Calculated properties

rhombohedral AlLuMgO4 in R3m, No. 160, V_O[0] (next to 1 Al and 3 Mg), 28-atom cell, from the pure elements by SevenNet-0+D3(BJ) (machine-learned potential) → defect formation enthalpy ΔH_f 7.20 eV